Calculated properties

cubic Cu (space group Fm-3m) | DFT (PBEsol) | DOS within ~0.4 eV of EF 0.326 states/eV per atom | shear modulus (VRH average) 59.13 GPa | VRH Young's modulus 158.5 GPa | stiffness matrix element C11 206.0 GPa | stiffness matrix element C12 145.6 GPa | stiffness matrix element C44 92.49 GPa [measured: shear modulus = 48 GPa (polycrystal, 293 K), Young's modulus = 125 GPa (fcc, 298 K), C11 = 170 GPa (fcc, single crystal, listed beside 0 K calculations), C12 = 122 GPa (fcc), C44 = 75 GPa (from elastic measurements)]
bcc Li | DFT (PBEsol) | DOS within ~0.4 eV of EF 0.485 states/eV per atom | shear modulus (VRH average) 4.31 GPa | VRH Young's modulus 11.70 GPa | stiffness matrix element C11 14.69 GPa | stiffness matrix element C12 13.20 GPa | stiffness matrix element C44 11.04 GPa [measured: shear modulus = 4.24 GPa (bcc, 298 K), Young's modulus = 11.7 GPa (bcc), C11 = 13.5 GPa (bcc, 298 K), C12 = 11.44 GPa (bcc, single crystal, 298 K), C44 = 10.8 GPa (bcc, single crystal, 78 K, adiabatic)]
rhombohedral Bi (space group R-3m) | DFT (PBEsol) (remark: doubtful) | DOS within ~0.4 eV of EF 0.194 states/eV per atom
Pd (space group Fm-3m) | revPBE (remark: doubtful) | DOS within ~0.4 eV of EF 1.690 states/eV per atom